ordered Mg0.875Cd0.0625Zn0.0625O (#123); HSE; calculated energy gap 4.56 eV
Cu2PbS2 (#62); HSE; calculated energy gap 1.24 eV
Al8In7Zn8SbO32 (#12); r²SCANh; calculated energy gap 2.10 eV
La2BaO4 (#62), start: r²SCAN; GW (G0W0@r²SCAN); calculated energy gap 5.02 eV
In3Tb10Sb3 (#189); r²SCAN+rVV10 (remark: 4f levels left out); calculated energy gap 0.00 eV
ordered Mg0.8Cd0.2Te (#156); HSE; calculated energy gap 2.49 eV
Mo15Y16PoO48 (#2); r²SCAN+U; calculated energy gap 1.48 eV
Ga2Sr3O6 (#139); r²SCAN+U; calculated energy gap 1.78 eV